Computed values

With r2SCAN, we obtain for a film, in (10-11) orientation, of CCr2Pd2 (approximately 7 Å thick, indexed in the unit cell of the ordered structure) a density of states within about 0.2 eV of the Fermi level of 0.771 states/eV per atom, a spin polarisation near the Fermi level of 50.79 % and a largest spin moment on one atom of 2.842 μB.
Calculations on La2S3 (lanthanum(III) sulfide) (C2/m) with HSE06 yield a shortest distance between two atoms of 2.839 Å.
Calculations on Si substituting for P in BaGaP2O8 (C2/m) (1 in 6) with PBEsol yield a density of states within about 0.4 eV of the Fermi level of 0.745 states/eV per atom.
Calculations on a Sn_P center in MgP4Si2Zn (I-4) (sublattice concentration 1/16) with r2SCAN yield a substitution energy of 2.48 eV.
Calculations on O8Sn3Sr2 (C2/m) with r2SCAN yield a hole mass (harmonic mean over directions) of 4.622 m_e.
With r2SCAN, we obtain for AuNi2Zr2 (P4/mbm) a density of states within about 0.2 eV of the Fermi level of 0.594 states/eV per atom.
Calculations on a film, in (11-20) orientation, of AuCuPdSn2 (about 9 Å thick, orientation given in the ordered crystal's axes, with antimony in place of the outermost tin) with r2SCAN yield a work function of 4.59 eV.
With WC, we obtain for AuFeSb4 (P2/m) a density of states within about 0.2 eV of the Fermi level of 0.516 states/eV per atom.
With LDA, we obtain for a Si_As center in ordered InAs0.5Sb0.5 (P4/nmm) (sublattice concentration 1/8) (remark: doubtful: it includes the strain energy of another functional's geometry) a substitution energy of 0.82 eV.
With r2SCAN, we obtain for Zr2Pt2GeSi (R3m) a volume of 19.3 Å³ per atom.
Calculations on Ba2SrPd9 (C2/m) with PBEsol (remark: doubtful: it relaxed to a cell whose proportions differ from the given one's by over 8%) yield a density of states within about 0.4 eV of the Fermi level of 0.661 states/eV per atom.
With HSE12s, we obtain for a (11-20) slab of Fe2LaSi (R3m) (5.9-Å-thick slab) a computed band gap of 0.00 eV.